DFT results

crystal, symmetry, method, remark, energy of mixing from Cs4TlCl5 and Cs4TlI5 in the I4 structure [meV/atom]
tetragonal Cs4TlI4Cl, I4, DFT-LDA, doubtful: it includes the strain energy of another functional's geometry, 4.554